DFT results

Calculations on monoclinic SeS₂ [C2] (under biaxial strain of +2% in the (010) plane) with GW (G0W0 from PBE) yield a calculated band gap of 1.88 eV.